When Co4PdPt [Cm] (spins ferromagnetic) is calculated with DFT (PBEsol), the net spin moment is 1.26 μ_B/atom.